Computed values

formula, case, functional, remark, core-level Co 2p3/2 binding-energy shift (relative to the substrate's own line) [eV]
bare Co(0001), "surface Co atom (bonded to 9 Co, and to C and O of the adsorbate; level with the adsorbate-free surface's top heavy atom; one of 3 alike) beside intact adsorbed Mo(CO)6, coverage 1.19 per nm²", RPBE ΔSCF on r²SCAN+rVV10 geometries, "its lab check passed, but had no case like this; at best metastable, as a reacted form is lower; about the mean of a spin-split line", -0.08
"CoSi2(111) (bare, Si-Co-Si termination)", "surface Co atom (bonded to 7 Si, and to As of the adsorbate; 0.4 Å below the adsorbate-free surface's top heavy atom) beside intact adsorbed AsH3, surface coverage 0.91 nm⁻²", PBEsol ΔSCF on r²SCAN+rVV10 geometries, "its lab check passed, but had no case like this", -0.08